First-principles data

optB88-vdW gives a (100)-oriented surface of Cs2NbCl4I2 (No. 139) (film thickness 11.6 Å) a density of states within about 0.2 eV of the Fermi level of 1.292 states/eV per atom.
HSE06 hybrid DFT gives a (101)-oriented surface of Ti5AlSn2 intermetallic (No. 140) (film thickness 11.5 Å) a density of states within about 0.2 eV of the Fermi level of 0.671 states/eV per atom.
HSE06 hybrid DFT gives the (101) surface of PdZnIn4 (P4/mmm) (14.8 Å film) a density of states within about 0.2 eV of the Fermi level of 0.364 states/eV per atom.
DFT-LDA gives PtAl4Ge (platinum aluminum germanide) (No. 123) a density of states within about 0.2 eV of the Fermi level of 0.243 states/eV per atom.
DFT (PBEsol) gives the (010) surface of RaN2 (C2/c) (8.9 Å film) a density of states within about 0.2 eV of the Fermi level of 0.558 states/eV per atom.
BEEF-vdW gives a sheet of TiSnTaS6 (titanium tin tantalum sulfide) (No. 8) (1-layer) a density of states within about 0.2 eV of the Fermi level of 0.312 states/eV per atom.
HSE06 hybrid DFT predicts that a (11-20)-oriented surface of LaRuCo2 intermetallic (No. 160) (film thickness 4.1 Å) has a density of states within about 0.2 eV of the Fermi level of 0.425 states/eV per atom, a spin polarisation near the Fermi level of -16.99 % and a largest spin moment on one atom of 2.119 μB.
vdW-DF3-opt1 predicts that a (100)-oriented surface of Ti2Mo2N3 (titanium molybdenum nitride) (No. 139) (film thickness 6.3 Å) has a density of states within about 0.2 eV of the Fermi level of 0.628 states/eV per atom.
DFT (PBEsol) gives a (001)-oriented surface of VPd2NiGe2 (vanadium palladium nickel germanide) (No. 11) (film thickness 14.4 Å) a density of states within about 0.2 eV of the Fermi level of 0.640 states/eV per atom, a spin polarisation near the Fermi level of 22.14 % and a largest spin moment on one atom of 1.727 μB.
DFT (PBEsol) gives the (001) surface of BaIrIn2 (Cmcm) (12.1 Å film) a density of states within about 0.2 eV of the Fermi level of 0.574 states/eV per atom.
HSE06 hybrid DFT gives the (100) surface of TaCo2B4 (Immm) (7.6 Å film) a density of states within about 0.2 eV of the Fermi level of 0.194 states/eV per atom.
r2SCAN meta-GGA predicts that a (11-20)-oriented surface of SrNiAl2 intermetallic (No. 166) (film thickness 10.4 Å) (remark: doubtful) has a density of states within about 0.2 eV of the Fermi level of 0.657 states/eV per atom.